Calculated properties

compound & space group & system & theory & remark & result \\
\hline
RhZn$_{13}$ & C2/m & - & MACE-MPA-0 (machine-learned potential) & - & volume per atom 14.9 Å^3/atom \\
In$_{4}$SnSe$_{8}$ & R3m & +1.5% axial strain in the [1$\bar{1}$00] direction & PET-OMAD-S (machine-learned potential) & - & E(ε) − E(0) 0.542 meV per atom; σ (uniaxial, tension positive) 0.473 GPa \\
InAl$_{5}$N$_{5}$Sb & Cm & - & r²SCAN & - & density of states N(E) averaged over approximately E$_{F}$ ± 0.4 eV 0.121 states/eV per atom \\
TiIn$_{2}$AlO$_{6}$ & R3 & - & AM05 & - & net magnetization 0.08 μB/atom \\
Au$_{5}$In & P2/m & - & HSE & - & calculated bandgap energy 0.00 eV \\
NaBiSn$_{2}$O$_{6}$ & Cmm2 & - & MACE-MPA-0 (machine-learned potential) & doubtful; without LO-TO splitting & ω$_{max}$(Γ) 712 cm-1 \\
Ca$_{3}$PdGa$_{3}$Ge$_{2}$ & P$\bar{6}$2m & - & DFT-LDA & doubtful: it includes the strain energy of another functional's geometry & formation energy -0.69 eV atom⁻¹ \\
rhombohedral KNbO3 & R3m & -1% biaxial strain in the (10-10) plane & B3PW91 & - & calculated minimum direct energy gap 4.398 eV \\
Ga$_{4}$Al$_{3}$N$_{2}$As$_{5}$ & Imm2 & - & PET-OMAD-S (machine-learned potential) & - & Voigt–Reuss–Hill shear modulus 44.79 GPa; Hill-averaged Young's modulus 114.6 GPa; ν (Hill average) 0.279; empirical Vickers hardness estimate 6.763 GPa; v$_{L}$ (polycrystal) 5.513 km/s; transverse wave speed c$_{T}$ in a polycrystalline solid 3.053 km/s \\
Co$_{5}$Ni$_{2}$Si$_{2}$Ge$_{2}$ & P3m1 & - & mBEEF & - & density of states N(E) averaged over approximately E$_{F}$ ± 0.4 eV 0.543 states/eV per atom; near-E$_{F}$ spin polarization -16.54 %; largest atomic spin magnetic moment 1.593 Bohr magnetons \\
In2Zr2Se3S3 & Pm & - & HSE & - & volume per atom 24.6 Å^3/atom \\
AuPbBi & Fddd & - & r²SCAN & - & formation energy 0.00 eV atom⁻¹ \\